According to DFT (r2SCAN), Mg3In2Sn3 (C2) has an average Bader volume per Mg atom of 8.4 Å^3, an average Bader volume per In atom of 32.4 Å^3 and an average Bader volume per Sn atom of 36.7 Å^3.

According to DFT (r2SCAN), KNO (C2/m, No. 12) has an average Bader volume per K atom of 19.1 Å^3, an average Bader volume per N atom of 11.6 Å^3 and an average Bader volume per O atom of 16.1 Å^3.

At the r2SCAN+rVV10 level, C₁₂H₁₀CoN₈ (P1̄, No. 2) shows an average Bader volume per Co atom of 9.5 Å^3, an average Bader volume per C atom of 10.6 Å^3, an average Bader volume per N atom of 13.2 Å^3 and an average Bader volume per H atom of 5.9 Å^3.

According to DFT (r2SCAN), NaCu₂AsSe₄ (I4̄2m, No. 121) has an average Bader volume per Na atom of 10.1 Å^3, an average Bader volume per Cu atom of 16.1 Å^3, an average Bader volume per As atom of 18.9 Å^3 and an average Bader volume per Se atom of 31.8 Å^3.

At the DFT (r2SCAN) level, Zr6BP2 (P-62m) shows an average Bader volume per Zr atom of 16.6 Å^3, an average Bader volume per B atom of 16.3 Å^3 and an average Bader volume per P atom of 23.0 Å^3.

According to DFT (r2SCAN), Sc₃Zn₃In₂ (Cmcm, No. 63) has an average Bader volume per Sc atom of 13.3 Å^3, an average Bader volume per Zn atom of 22.1 Å^3 and an average Bader volume per In atom of 26.8 Å^3.

According to DFT (r2SCAN), HfTi₂Ga₄ (I4/mmm, No. 139) has an average Bader volume per Hf atom of 16.3 Å^3, an average Bader volume per Ti atom of 11.4 Å^3 and an average Bader volume per Ga atom of 18.9 Å^3.

According to r2SCAN+rVV10, C8H7F3O (P212121) has an average Bader volume per C atom of 9.5 Å^3, an average Bader volume per H atom of 6.0 Å^3, an average Bader volume per O atom of 15.3 Å^3 and an average Bader volume per F atom of 15.1 Å^3.

According to DFT (r2SCAN), Sr2CaSiO (P4/mmm) has an average Bader volume per Sr atom of 19.4 Å^3, an average Bader volume per Ca atom of 15.3 Å^3, an average Bader volume per Si atom of 49.9 Å^3 and an average Bader volume per O atom of 15.7 Å^3.

According to DFT (r2SCAN), Ti₃Pd₄P₄ (Pm, No. 6) has an average Bader volume per Ti atom of 9.9 Å^3, an average Bader volume per Pd atom of 16.8 Å^3 and an average Bader volume per P atom of 17.9 Å^3.

At the DFT (r2SCAN) level, La8Ag2Al (C2/m) shows an average Bader volume per La atom of 31.3 Å^3, an average Bader volume per Ag atom of 32.3 Å^3 and an average Bader volume per Al atom of 38.5 Å^3.

At the DFT (r2SCAN) level, BaZnOS (Cmcm) shows an average Bader volume per Ba atom of 24.1 Å^3, an average Bader volume per Zn atom of 11.5 Å^3, an average Bader volume per O atom of 14.5 Å^3 and an average Bader volume per S atom of 28.0 Å^3.

At the DFT (r2SCAN) level, RhIr₄ (I4/m, No. 87) shows an average Bader volume per Rh atom of 12.8 Å^3 and an average Bader volume per Ir atom of 14.4 Å^3.

According to DFT (r2SCAN), Sc₂Mg₂Au₃ (R3̄m, No. 166) has an average Bader volume per Sc atom of 12.3 Å^3, an average Bader volume per Mg atom of 6.5 Å^3 and an average Bader volume per Au atom of 35.2 Å^3.

At the DFT (r2SCAN) level, FeAuZn6 (P4/mmm) shows an average Bader volume per Fe atom of 13.1 Å^3, an average Bader volume per Au atom of 20.5 Å^3 and an average Bader volume per Zn atom of 13.1 Å^3.

At the DFT (r2SCAN) level, Sr₃BiO₆ (R3̄, No. 148) shows an average Bader volume per Sr atom of 17.9 Å^3, an average Bader volume per Bi atom of 12.8 Å^3 and an average Bader volume per O atom of 18.0 Å^3.

At the DFT (r2SCAN) level, Y₄CrOS₆ (Pmn2₁, No. 31) shows an average Bader volume per Y atom of 14.0 Å^3, an average Bader volume per Cr atom of 11.1 Å^3, an average Bader volume per O atom of 13.4 Å^3 and an average Bader volume per S atom of 25.4 Å^3.

According to DFT (r2SCAN), Mg2In5Ga (Cmcm) has an average Bader volume per Mg atom of 8.2 Å^3, an average Bader volume per In atom of 28.8 Å^3 and an average Bader volume per Ga atom of 29.4 Å^3.

According to DFT (r2SCAN), TaCo₉Al₂ (P4/mmm, No. 123) has an average Bader volume per Ta atom of 13.0 Å^3, an average Bader volume per Co atom of 13.0 Å^3 and an average Bader volume per Al atom of 5.4 Å^3.

At the r2SCAN+rVV10 level, Sr6Bi2AsI3 (C2/m) shows an average Bader volume per Sr atom of 21.9 Å^3, an average Bader volume per Bi atom of 59.0 Å^3, an average Bader volume per As atom of 48.3 Å^3 and an average Bader volume per I atom of 55.6 Å^3.

At the DFT (r2SCAN) level, La2CuScS5 (Pnma) shows an average Bader volume per La atom of 20.2 Å^3, an average Bader volume per Cu atom of 12.6 Å^3, an average Bader volume per Sc atom of 10.3 Å^3 and an average Bader volume per S atom of 25.7 Å^3.

At the DFT (r2SCAN) level, Li₃Pd₄Ge (I4/mmm, No. 139) shows an average Bader volume per Li atom of 3.0 Å^3, an average Bader volume per Pd atom of 20.6 Å^3 and an average Bader volume per Ge atom of 13.9 Å^3.

According to DFT (r2SCAN), Y₃CSb (Cmmm, No. 65) has an average Bader volume per Y atom of 18.2 Å^3, an average Bader volume per C atom of 19.1 Å^3 and an average Bader volume per Sb atom of 44.6 Å^3.

According to DFT (r2SCAN), Nb10Ge6B (P-31m) has an average Bader volume per Nb atom of 14.9 Å^3, an average Bader volume per Ge atom of 18.6 Å^3 and an average Bader volume per B atom of 12.2 Å^3.